Calculated properties

According to r2SCAN+SOC, a copper-for-zinc substitution in TiZnIn2 (P4/mmm) (1 out of 8) has a N(E) within ~0.4 eV of EF of 0.350 states/eV per atom.
According to HSE, a neutral aluminum antisite on the ruthenium site in RuPt4Cu2Al (P4/mmm) (32-site supercell) has a N(E) within ~0.4 eV of EF of 0.489 states/eV per atom.
At the GGA-PBEsol level, a gallium-for-aluminum substitution (next to 2 Co and 6 Fe) in FeCoAl2 (Pmma) (1 out of 16) shows a N(E) within ~0.4 eV of EF of 0.756 states/eV per atom, a degree of spin polarisation around EF of -35.96 %, a net spin magnetisation per cell of 3.813 μ_B and a maximum local spin moment of 0.748 μ_B.
At the r²SCAN level, a gold-for-copper substitution (site 2 of 2) in Cu3Sn (I4/mmm) (1 out of 24) shows a N(E) within ~0.4 eV of EF of 0.260 states/eV per atom.
At the HSE level, a zinc-for-mercury substitution in BaHg2 (Imma) (1 out of 16) shows a N(E) within ~0.4 eV of EF of 0.647 states/eV per atom.
At the vdW-DF-C09 level, a neutral missing nitrogen atom in HfZr3CN3 (Pm-3m) (32-site supercell) shows a N(E) within ~0.4 eV of EF of 0.311 states/eV per atom.
At the EV93 level, Fe16IrAu (C2/m) shows a N(E) within ~0.4 eV of EF of 0.763 states/eV per atom, a degree of spin polarisation around EF of -14.06 % and a maximum local spin moment of 2.580 μ_B.
According to optB88-vdW, a neutral hydrogen interstitial in BaIrGa2 (P63/mmc) (32-site supercell) has a N(E) within ~0.4 eV of EF of 0.658 states/eV per atom.
According to r²SCAN, a neutral copper antisite on the titanium site in Ti2Cu3Al3 (Pmmm) (32-site supercell) has a N(E) within ~0.4 eV of EF of 0.630 states/eV per atom.
According to r²SCAN, CaRhGa3 (I4mm) has a N(E) within ~0.4 eV of EF of 0.446 states/eV per atom.
According to BEEF-vdW, Y2Nb2C3 (P-1) has a N(E) within ~0.4 eV of EF of 0.472 states/eV per atom.
According to GGA-PBEsol, a neutral missing niobium atom in Ti3Nb2 (I4/mmm) (25-site supercell) has a N(E) within ~0.4 eV of EF of 1.335 states/eV per atom.
At the r2SCAN+rVV10 level, CoCrFeO4 (Imma) (remark: not the ground state) shows a N(E) within ~0.4 eV of EF of 0.234 states/eV per atom, a degree of spin polarisation around EF of -27.09 % and a maximum local spin moment of 3.864 μ_B.
At the mBEEF level, MgPt2Ga (I4/mmm) shows a N(E) within ~0.4 eV of EF of 0.242 states/eV per atom.
According to r2SCAN+rVV10, Hf3Rh2NiInAl2 (Cm) has a N(E) within ~0.4 eV of EF of 0.442 states/eV per atom.
At the GGA-PBEsol level, Ti4GeN2 (Cmcm) shows a N(E) within ~0.4 eV of EF of 0.486 states/eV per atom.
According to r2SCAN+rVV10, Ni substituting for Pd (next to 6 Sn and 3 Y) in YPdSn (P31m) (1 in 9) has a N(E) within ~0.4 eV of EF of 0.366 states/eV per atom.
At the HSE level, a lead-for-arsenic substitution in BaRu2AsP (I4mm) (1 out of 5) shows a N(E) within ~0.4 eV of EF of 0.266 states/eV per atom.
At the LDA level, Ti2Ga (I4/mmm) shows a N(E) within ~0.4 eV of EF of 0.877 states/eV per atom.
According to r²SCAN, a neutral Si vacancy (next to 2 Hf, 9 Si and 3 Ti) in Hf2TiNbSi8 (C222) (36-atom cell) has a N(E) within ~0.4 eV of EF of 0.346 states/eV per atom.
At the r²SCAN level, LaPdSn (P31m) shows a N(E) within ~0.4 eV of EF of 0.368 states/eV per atom.
According to r2SCAN+rVV10, an oxygen-for-nitrogen substitution in Mo3Ni2N (P4132) (1 out of 4) (remark: doubtful: the average over energy may be far from the value at the Fermi level itself, and can even change the other way) has a N(E) within ~0.4 eV of EF of 0.568 states/eV per atom.
At the N12 level, a lithium-for-zinc substitution (site 2 of 3) in Sr2Au3Zn4Al (C222) (1 out of 12) shows a N(E) within ~0.4 eV of EF of 0.426 states/eV per atom.
According to r²SCAN, a germanium-for-manganese substitution in Heusler MnCo2Si (1 out of 8) has a N(E) within ~0.4 eV of EF of 0.287 states/eV per atom, a degree of spin polarisation around EF of 80.92 %, a net spin magnetisation per cell of 37 μ_B and a maximum local spin moment of 3.214 μ_B.
According to HSE, a neutral missing aluminum atom (site 4 of 4) in NbMoAg2Al4 (Pmm2) (32-site supercell) has a N(E) within ~0.4 eV of EF of 0.534 states/eV per atom.
According to r2SCAN+D3(BJ), a bromine-for-selenium substitution in NbSn4S8Se2 (P-3m1) (1 out of 6) has a N(E) within ~0.4 eV of EF of 0.241 states/eV per atom.
At the MS0 level, TaVCrC2 (R3m) shows a N(E) within ~0.4 eV of EF of 0.655 states/eV per atom.
According to vdW-DF3-opt2, SrAu3Ge (C2/m) has a N(E) within ~0.4 eV of EF of 0.376 states/eV per atom.
At the HSE level, a palladium-for-copper substitution (next to 4 Cu, 2 Fe and 8 Hf) in Hf4FeCu3 (Pmmm) (1 out of 12) (remark: doubtful: the cells may differ in a second way, such as a distortion that only some of them made, so their differences needn't come from the stated change) shows a N(E) within ~0.4 eV of EF of 0.544 states/eV per atom.
According to MS0, a zirconium-for-lanthanum substitution (next to 12 La) in La5Au (P4/mmm) (1 out of 20) has a N(E) within ~0.4 eV of EF of 1.255 states/eV per atom.
At the GAM level, double perovskite Ba2CdReO6 shows a N(E) within ~0.4 eV of EF of 0.393 states/eV per atom, a degree of spin polarisation around EF of 75.77 % and a maximum local spin moment of 0.747 μ_B.
According to GGA-PBEsol, Pt2In3 (C2/m) has a N(E) within ~0.4 eV of EF of 0.244 states/eV per atom.